- tungstenite (WS2) in P6_3/mmc, Li_W: DD-RSH-CAM distance from the Li atom to its nearest neighbour, S (charge 0) 2.45 Å, displacement of the Li atom from the lattice site (charge 0) 0.01 Å, distance from the Li atom to its nearest neighbour, S (charge -1) 2.44 Å, displacement of the Li atom from the lattice site (charge -1) 0.02 Å, distance from the Li atom to its nearest neighbour, S (charge -2) 2.44 Å, displacement of the Li atom from the lattice site (charge -2) 0.05 Å
- β-MgPd3 in Pm-3m: PBEsol + Boltzmann transport (remark: the same calculation in r2SCAN missed its lab check) electron mean free path at 295 K, as ρλ over the phonon-limited resistivity 8.36 nm, current-weighted electron mean free path at 295 K 12.1 nm